Computed values

We ran WC on Ba₂FeTaO₆ (Fm3̄m) (spins parallel) and found that its net magnetic moment μ is 0.50 Bohr magnetons per atom.
We ran TASK on FePtCuNi₂ (Pm) (Pm order with 47% unlike pairs) and found that its net magnetic moment μ is 0.92 Bohr magnetons per atom.